First-principles data

BaLa₃Ag₄ (space group P4/mmm) by r2SCAN meta-GGA -> lattice constant a 5.499 Å, lattice constant c 7.690 Å
Y₂GeCl₂ (space group R3̄m) by HSE06+D3 -> lattice constant a 4.065 Å, lattice constant c 28.15 Å, density 3.973 g/cm³, mean distance to the nearest neighbour 2.819 Å, mean spacing of the layers 9.384 Å
Pb6SeTe5 (space group Pmmm), Cl substituting for Te (site 3 of 3), 1 in 10 by r2SCAN meta-GGA -> lattice constant a 4.595 Å, lattice constant b 6.467 Å, lattice constant c 13.66 Å, mean distance from the doped site to its 6 nearest neighbours 3.308 Å, change in volume per atom -0.495 %
CoPdAu₂Ni₃ (space group Imm2) by DFT (PBEsol) -> lattice constant a 2.699 Å, lattice constant b 3.462 Å, lattice constant c 19.48 Å, density 13.42 g/cm³, mean distance to the nearest neighbour 2.499 Å, mean distance from Pd to its 12 nearest neighbours 2.727 Å
RaSr₂S₃ (space group P3̄m1) by HSE06 hybrid DFT -> lattice constant a 4.391 Å, lattice constant c 10.82 Å, density 4.569 g/cm³, mean distance to the nearest neighbour 3.084 Å, shortest distance between two atoms 3.054 Å
RbScO₂ (space group I4̄2d) by HSE06 hybrid DFT -> lattice constant a 5.964 Å, lattice constant c 8.636 Å, density 3.513 g/cm³, mean distance to the nearest neighbour 2.212 Å, shortest distance between two atoms 1.978 Å
Hf₅Zr₃C₈ (space group P3m1) by r2SCAN meta-GGA -> lattice constant a 3.333 Å, lattice constant c 21.07 Å
Ba₄BiSe₂ (space group I4₁/amd), I_Se center, 1 out of 8 by r2SCAN meta-GGA -> lattice constant a 10.74 Å, lattice constant c 10.46 Å, mean distance from the doped site to its 6 nearest neighbours 3.510 Å, change in volume per atom 1.256 %
CoNi7 (space group P-6m2), Cu substituting for Ni (site 1 of 3), 1 in 21 by DFT (PBEsol) -> lattice constant a 4.908 Å, lattice constant c 4.008 Å, mean distance from the doped site to its 12 nearest neighbours 2.464 Å, change in volume per atom 0.328 %
In₄NAs₃ (space group P4̄m2), P_N center, 1 out of 4 by r2SCAN meta-GGA -> lattice constant a 4.178 Å, lattice constant c 11.65 Å, mean distance from the doped site to its 4 nearest neighbours 2.601 Å, change in volume per atom 3.172 %
Nb₅Ge₂Sb (space group Fmmm) by r2SCAN meta-GGA -> lattice constant a 9.637 Å, lattice constant b 9.638 Å, lattice constant c 12.13 Å
Sc₄RuCu₂Ga (space group R3̄m), Si_Ga center, 1 out of 4 by r2SCAN meta-GGA -> lattice constant a 4.588 Å, lattice constant c 22.61 Å, mean distance from the doped site to its 14 nearest neighbours 3.025 Å, change in volume per atom -0.385 %
SrPdIn₄ (space group P2₁/m), Y_Sr center, 1 out of 4 by r2SCAN meta-GGA -> lattice constant a 4.546 Å, lattice constant b 7.520 Å, lattice constant c 8.802 Å, mean distance from the doped site to its 17 nearest neighbours 3.580 Å, change in volume per atom -2.048 %
Sr3V2O8 (space group R-3m), Sc substituting for Sr (6-fold site), 1 in 12 by r2SCAN meta-GGA -> lattice constant a 5.626 Å, lattice constant c 19.74 Å, mean distance from the doped site to its 6 nearest neighbours 2.207 Å, change in volume per atom -1.295 %
NaAlPb₂O₆ (space group R3) by DFT (PBEsol) -> lattice constant a 5.419 Å, lattice constant c 14.51 Å, density 7.566 g/cm³, mean distance to the nearest neighbour 2.005 Å, mean distance from Pb to its 6 nearest neighbours 2.212 Å
PtCu3 (space group Pm-3m), Ca substituting for Cu, 1 in 24 by r2SCAN meta-GGA -> lattice constant a 3.721 Å, mean distance from the doped site to its 12 nearest neighbours 2.742 Å, change in volume per atom 3.081 %
Cu2ZrSSeTe (space group P-1) by r2SCAN meta-GGA -> lattice constant a 3.955 Å, lattice constant b 7.249 Å, lattice constant c 9.928 Å
MgSc₂Hf (space group P4/mmm) by r2SCAN meta-GGA -> lattice constant a 3.247 Å, lattice constant c 8.886 Å
Mg₃Sn₂ZnO₆ (space group Pm), N_O center (next to 1 Mg and 3 Sn), 1 out of 24 by rVV10 -> lattice constant a 3.755 Å, lattice constant b 4.204 Å, lattice constant c 10.13 Å, mean distance from the doped site to its 4 nearest neighbours 2.201 Å, change in volume per atom 0.054 %
GaVCGe, two-dimensional structure by r2SCAN meta-GGA -> lattice constant a 2.884 Å, mean distance to the nearest neighbour 2.238 Å, height between the outermost atoms 4.710 Å, mean distance from Ga to its 9 nearest neighbours 2.830 Å
Rb₂Si₂Se₅ (space group C2/c) by DFT (PBEsol) -> lattice constant a 16.09 Å, lattice constant b 15.93 Å, lattice constant c 9.277 Å, density 3.548 g/cm³, mean distance to the nearest neighbour 2.495 Å, β of the conventional cell 101.8 °
RbInBiH (space group R3m) by r2SCAN meta-GGA -> lattice constant a 4.712 Å, lattice constant c 20.24 Å
PbSn₂HgTe₄ (space group Pmmm) by r2SCAN meta-GGA -> lattice constant a 4.482 Å, lattice constant b 6.370 Å, lattice constant c 8.937 Å, density 7.521 g/cm³, mean distance to the nearest neighbour 3.132 Å, mean distance from Hg to its 6 nearest neighbours 3.121 Å
NbMo3Se6Te2 (space group P1), As substituting for Te (next to 1 Mo and 2 Nb), 1 in 4 by r²SCAN+D3(BJ) -> lattice constant a 3.341 Å, lattice constant b 5.873 Å, lattice constant c 13.71 Å, mean distance from the doped site to its 3 nearest neighbours 2.569 Å, change in volume per atom -1.810 %
Mg₅Sc₃ (space group Cmmm), Ta_Sc center (14-fold site), 1 out of 12 by r2SCAN meta-GGA -> lattice constant a 7.274 Å, lattice constant b 9.989 Å, lattice constant c 4.966 Å, mean distance from the doped site to its 14 nearest neighbours 3.228 Å, change in volume per atom -2.042 %
LaCu3S3 (space group R-3) by HSE06 hybrid DFT -> lattice constant a 6.832 Å, lattice constant c 19.93 Å
Fe₄ZnGa (space group C2/m) by DFT (PBEsol) -> lattice constant a 8.580 Å, lattice constant b 4.031 Å, lattice constant c 4.993 Å, density 8.475 g/cm³, mean distance to the nearest neighbour 2.445 Å, β of the conventional cell 125.6 °
AgInSSe (space group I2₁2₁2₁), Ge_In center, 1 out of 8 by r2SCAN meta-GGA -> lattice constant a 5.919 Å, lattice constant b 6.088 Å, lattice constant c 11.58 Å, mean distance from the doped site to its 4 nearest neighbours 2.460 Å, change in volume per atom -0.597 %
TaW₂ (space group C2/m) by r2SCAN meta-GGA -> lattice constant a 10.18 Å, lattice constant b 3.201 Å, lattice constant c 6.438 Å, density 18.36 g/cm³, mean distance to the nearest neighbour 2.752 Å, β of the conventional cell 108.8 °
SnGe₅ (space group C222₁), B_Ge center (site 2 of 4), 1 out of 20 by r2SCAN meta-GGA -> lattice constant a 5.757 Å, lattice constant b 17.19 Å, lattice constant c 5.744 Å, mean distance from the doped site to its 4 nearest neighbours 2.145 Å, change in volume per atom -4.224 %
Nb₅Te₄ (space group I4/m) by r2SCAN meta-GGA -> lattice constant a 10.36 Å, lattice constant c 3.736 Å [experiment: a = 10.231, c = 3.719 Å (Ti5Te4 type)]
MoN (space group P3m1), As_N center, 1 out of 18 by r2SCAN meta-GGA -> lattice constant a 2.905 Å, lattice constant c 2.866 Å, mean distance from the doped site to its 6 nearest neighbours 2.396 Å, change in volume per atom 3.935 %